Computed values

crystal & system & functional & remark & result \\
\hline
L12 Al3Sc(111) / C54 TiSi2(001) junction & listed from the bottom up, matched at 3:4 surface cells, strained by up to 2.7%, close-packed rows parallel, with a the shortest axis and c the longest & PBEsol + Landauer transport & the same calculation in r2SCAN missed its lab check on sharp joins of pure metals; an idealized interface & AR 1.97 fΩ m²; avg. electron reflectance as seen from the bottom Al$_3$Sc side 53.1 %; mean backscattering probability for electrons from the upper TiSi$_2$ 49.2 %; Landauer G/A 0.2592 ×10¹⁵ S/m² \\
the gas-phase dissociation MoEt → Mo + C2H5 & - & r2SCAN-D4//ωB97X-D3(BJ) & not checked against measurements & D_0 1.74 eV \\